Calculated properties

orthorhombic N3 Ta1 Zr1 [Pnma], (120) slab by r2SCAN → γ_surf 1.79 J m-2
triclinic As3 Tc2 [P-1], (01-1) slab by r2SCAN → γ_surf 0.72 J m-2
orthorhombic Mn₂SiO₄ (manganese orthosilicate) [Fddd], (001) slab by r2SCAN → γ_surf 0.85 J m-2
rhombohedral B1 N2 Ta5 [R-3m], (0001) slab by r2SCAN → γ_surf 2.33 J m-2
KTiTe2 [R-3m], (11-20) surface by r2SCAN+rVV10 → γ_surf 0.41 J m-2
tetragonal Al1 Fe4 Si1 Ta2 [P4/mmm], (112) slab by r2SCAN → γ_surf 2.56 J m-2
corundum-type indium oxide, (0001) slab by r2SCAN → γ_surf 1.36 J m-2
trigonal Ir1 Ni1 O6 Sr1 [P312], (2-1-12) slab by r2SCAN+U → γ_surf 0.77 J m-2
LiSbN2 [R-3m], (10-17) surface by r2SCAN → γ_surf 1.04 J m-2
monoclinic Sb₂O₅ (antimony pentoxide) [C2/c], (331) slab by r2SCAN → γ_surf 1.14 J m-2
monoclinic C3 Hf2 V2 [C2/m], (101) slab by r2SCAN → γ_surf 2.38 J m-2
monoclinic Ag₂TeO₃ (silver tellurite) [P2₁/c], (100) slab by r2SCAN → γ_surf 0.27 J m-2
rhombohedral Bi1 Ir1 K1 Mg1 O6 [R3], (01-12) slab by r2SCAN (remark: may be polar) → γ_surf 0.80 J m-2
tetragonal Fe2 Pd3 Sn4 Ti4 [P4₂/nmc], (100) slab by r2SCAN → γ_surf 1.63 J m-2
rhombohedral C2 Mg1 O6 Sr1 [R-3], (01-12) slab by r2SCAN → γ_surf 0.69 J m-2
orthorhombic Sc₂Te₃ (scandium(III) telluride) [Fddd], (012) slab by r2SCAN → γ_surf 0.45 J m-2
orthorhombic Ba1 Sb2 Te4 [Pnma], (101) slab by r2SCAN → γ_surf 0.32 J m-2
tetragonal Fe5 Gd1 Sc4 [P4/m], (101) slab by r2SCAN → γ_surf 1.25 J m-2
monoclinic B4 C1 Sc3 [C2/m], (11-2) slab by r2SCAN → γ_surf 2.37 J m-2
trigonal Cl9 Cs3 Eu2 [P-3m1], (20-21) slab by r2SCAN+rVV10 → γ_surf 0.25 J m-2
rhombohedral Fe1 Mn1 [R-3m], (10-14) slab by r2SCAN → γ_surf 1.90 J m-2
cubic Ni1 Sb1 Sc1 [F-43m], (211) slab, spin-restricted by r2SCAN (remark: perhaps lowered by a distortion) → γ_surf 0.35 J m-2
orthorhombic RbOCN (rubidium cyanate) [Pbcm], (201) slab by r2SCAN+rVV10 → γ_surf 0.31 J m-2
monoclinic Ni1 Pd3 Si4 [P2₁/m], (001) slab, spin-restricted by r2SCAN → γ_surf 1.43 J m-2
trigonal Cu3 O9 Sc1 Ti3 [P3], (2-1-11) slab by r2SCAN → γ_surf 0.98 J m-2
trigonal Bi1 Cu1 Se2 [P3m1], (11-20) slab by r2SCAN+rVV10 → γ_surf 0.48 J m-2
orthorhombic AlPO₄ (aluminum phosphate) [Cmmm], (100) slab by r2SCAN → γ_surf 0.69 J m-2
Cs3TlI4 [R-3m], (01-15) surface by r2SCAN → γ_surf 0.10 J m-2
tetragonal LiYO₂, (100) slab by r2SCAN → γ_surf 0.95 J m-2
trigonal Al2 Si2 Sr1 [P-3m1], (01-11) slab by r2SCAN → γ_surf 0.62 J m-2
triclinic Br10 Co1 Er6 [P-1], (011) slab by r2SCAN+rVV10 → γ_surf 0.25 J m-2
Fe3CoAl4 [I4/mmm], (101) surface by r2SCAN → γ_surf 2.03 J m-2